{"formula": "tetragonal Y3Rh2Pt", "sg": "P4/mmm", "case": "cell parameters taken from Sc3Rh2Pt", "xc": "PET-OMAD-S (machine-learned potential)", "bulk modulus [GPa]": 233}
{"formula": "orthorhombic Cu3AsS3Se", "sg": "Amm2", "xc": "DFT-r2SCAN", "formation energy [eV per atom]": -0.3}
{"formula": "trigonal BaSnV2O8", "sg": "P-3m1", "xc": "TASK", "remark": "doubtful", "electron effective mass [electron masses]": 2.76}
{"formula": "MnCo3", "sg": "P63/mmc", "xc": "GAM", "formation energy [eV per atom]": 0.1}
{"formula": "ScAuAl", "sg": "P-62c", "case": "-1.6% biaxial strain in the (10-10) plane", "xc": "PET-OMat-S (machine-learned potential)", "volume [Å³ per atom]": 18}
{"formula": "monoclinic IrMn3Ag2", "sg": "Pm", "case": "-2% (001) biaxial strain", "xc": "DFT-PBEsol", "volume [Å³ per atom]": 14}
{"formula": "tetragonal TiAg2Al5", "sg": "I4/mmm", "case": "cell parameters taken from TiCo2Al5", "xc": "HSE12", "theoretical band gap [eV]": 0.0}
{"formula": "SnGeSi7C3", "sg": "Cm", "xc": "PET-OMat-S (machine-learned potential)", "volume [Å³ per atom]": 16}
{"formula": "orthorhombic Ba2TiOS3", "sg": "Immm", "case": "cell parameters taken from Ba2HfOS3", "xc": "HSEsol", "theoretical band gap [eV]": 1.7}
{"formula": "hexagonal La", "sg": "P63/m", "xc": "DFT-PBEsol", "density of states within about 0.4 eV of the Fermi level [states/eV per atom]": 1.742}
{"formula": "orthorhombic InGaS3", "sg": "Cmc21", "case": "[001] axis strained uniaxially by +1%", "xc": "r2SCAN+D3(BJ)", "longest distance from In to its first shell of neighbours [Å]": 2.680, "mean transverse strain [%]": -0.219}
{"formula": "trigonal ordered ZnS0.625Se0.25Te0.125", "sg": "P3m1", "case": "-1.5% (0001) biaxial strain", "xc": "DFT-HSE06", "onset of strong absorption (10 per μm) [eV]": 3.967, "reflectance at 589 nm [%]": 18.75, "refractive index at 589 nm": 2.528, "extinction coefficient at 589 nm": 0.009, "refractive index at 193 nm": 3.062, "extinction coefficient at 193 nm": 1.778}